Computed values

When a C atom (bonded to 3 H and C; one of 4 alike) of intact adsorbed Ti(OEt)4 on α-cristobalite SiO2(101) with 4.9 single silanols per nm² (coverage 0.61 per nm²) is calculated with r2SCAN ΔSCF on r2SCAN+rVV10 geometries (remark: not checked against measurements), the core-level C 1s binding-energy shift (relative to C bonded to 3 H and C in gaseous Ti(OEt)4) is -0.42 eV, the initial-state part of the C 1s shift (relative to C bonded to 3 H and C in gaseous Ti(OEt)4) is 0.17 eV and the final-state (screening) part of the C 1s shift (relative to C bonded to 3 H and C in gaseous Ti(OEt)4) is -0.59 eV. We ran RPBE ΔSCF on r2SCAN+rVV10 geometries on a C atom (bonded to 2 H and C, and to Ru of the surface; one of 2 alike) of intact adsorbed C2H4 on Ru(0001) surface with a 1/4 ML p(2×2) oxygen adlayer in hcp hollow sites (coverage 0.99 per nm²) (remark: not checked against measurements) and found that its core-level C 1s binding-energy shift (relative to C bonded to 2 H and C in gaseous C2H4, after adding the adsorbate-free surface's work function) is -2.25 eV. We ran r2SCAN ΔSCF on r2SCAN+rVV10 geometries on a C atom (bonded to 2 O and C) of intact adsorbed acetic acid on amorphous Al2O3 with 7.2 F per nm² (coverage 0.90 per nm²) (remark: not checked against measurements; one small patch, and a learned potential made the glass; the surface is metastable, as it has a lower form; less sure, as electrons probably drifted into a level that the hole pulls down) and found that its core-level C 1s binding-energy shift (relative to C bonded to 2 O and C in gaseous AcOH) is 1.44 eV and its final-state (screening) part of the C 1s shift (relative to C bonded to 2 O and C in gaseous AcOH) is -1.35 eV. When a C atom (in C8H21HfN2O; bonded to 2 H, N and C; one of 4 alike) of the adsorbed product of the step O-Hf(NEt2)3* + H2O → O-Hf(NEt2)2(OH)* + HNEt2 (earlier: Hf(NEt2)4 binds at O-H and loses NEt2 as HNEt2) on hydroxylated monoclinic HfO$_2$(-111) surface (2.3 terminal OH/nm², 2.3 bridging OH/nm²) (coverage 0.76 per nm²) is calculated with HSE06 ΔSCF on r2SCAN+rVV10 geometries (remark: not checked against measurements; the product may have lower forms), the core-level C 1s binding-energy shift (relative to C bonded to 2 H, N and C in gaseous Hf(NEt2)4) is 0.12 eV. We ran HSE06 ΔSCF on r2SCAN geometries on substitutional carbon next to substitutional tin in silicon-I (charge 0, atom: C with 3 Si at 1.98 Å and 1 Sn at 2.28 Å, part of the defect) (remark: such values missed their lab check; one k-point can split like atoms by about 0.3 eV) and found that its core-level C 1s binding-energy shift (relative to C on Si's site at charge 0) is -0.28 eV.